Simulation summary

HSE06 predicts that Li incorporated on the Cd sublattice in GaCdON (Pca21) has a transition level above valence band (0/-1) of 0.84 eV and a transition level below conduction band (0/-1) of 0.81 eV.
r2SCAN gives Mg on Zr's site next to N on O's site in monoclinic ZrO2 (P21/c) (remark: Mg_Zr–N_O(+5) has rearranged away from the named sites; Mg_Zr–N_O(+5) may not be converged) a transition level above valence band (+5/+3) of 0.24 eV.
HSE06 gives Sr on Hf's site next to W on Hf's site in HfZrO4 (Pc) (an ordered alloy) (remark: the host may rearrange around Sr_Hf–W_Hf(+3); the host may rearrange around Sr_Hf–W_Hf(+2)) a transition level above valence band (+3/+2) of 0.43 eV and a transition level below conduction band (+3/+2) of 5.16 eV.
r²SCAN+rVV10 with HSE06 band edges gives Li on Sc's site in Cs2LiScCl6 (R-3m) (site 3a at 0 0 0) (remark: further charges may be stable) a transition level above valence band (-1/-2) of 2.36 eV and a transition level below conduction band (-1/-2) of 3.06 eV.